According to GGA-PBEsol, monoclinic W3GeSi5 (Cm) has a lattice parameter along the a axis of 12.05 Å, a unit cell dimension b of 4.556 Å, a lattice parameter c of 4.550 Å, a mass per unit volume of 10.35 g/cc, an average nearest-neighbor distance ⟨dNN⟩ of 2.596 Å and a conventional-cell β of 100.8 deg.

According to GGA-PBEsol, LaYO3 (P-3m1) has a lattice parameter along the a axis of 3.777 Å and a lattice parameter c of 11.83 Å.

At the GGA-PBE level, substitutional chlorine on the selenium site (Cl_Se) in trigonal ZrSe2 (P-3m1) ((0001)-oriented, in-plane biaxial strain of +0.75%, 1 of 18 sites doped) (remark: doubtful: it includes the strain energy of another functional's geometry) shows a substitution energy of -0.81 eV.

At the PBEsol+D3(BJ) level, the (010) monoclinic HgZn3S4 surface (Cm) (thickness t = 7.9 Å) shows an E_vac − E_CBM of 3.75 eV.

According to GGA-PBE, monoclinic Sn2GeSi3N8 (Pm) has a heat of formation of -0.35 eV/atom.

At the GGA-PBEsol level, tetragonal CsKH2F4 (I422) (remark: doubtful) shows a highest phonon frequency at q = 0 for the cell used in the calculation of 1634 cm-1.

At the WC level, a neutral antimony vacancy defect (Vac_Sb) in trigonal Al2AsSb (P3m1) (supercell size: 36 atoms, reference: pure elements) (remark: doubtful: it includes the strain energy of another functional's geometry) shows an energy of formation of 2.85 eV.

At the r²SCAN level, Hf substituting for Ti in ThTi2O6 (C2/c) (1 in 8) shows a lattice parameter along the a axis of 10.83 Å, a unit cell dimension b of 8.653 Å, a lattice parameter c of 5.241 Å, an average of the 6 shortest interatomic distances from the doping site of 2.067 Å and a ΔV/V (per-atom volumes) of 1.432 %.

According to GGA-PBEsol, cubic SnSi3C4 (P-43m) has a V/N of 11.6 Å³ per atom.

According to PBEsol+D3, a neutral nitrogen vacancy defect (Vac_N) (site 2 of 4) in α-Si3N4 (28-atom host supercell) has a total magnetic moment per cell of 1 μ_B and a max. atomic spin moment ms of 0.215 μ_B.

At the GGA-PBEsol level, P substituting for Se in NaInSe2 (R-3m) (1 in 14) shows a substitution energy of 2.26 eV.

According to LDA, substitutional bismuth on the magnesium site (Bi_Mg) in tetragonal KMgScN2 (P-4m2) (1 of 8 replaced) (remark: doubtful: it includes the strain energy of another functional's geometry) has a substitution energy of 3.54 eV.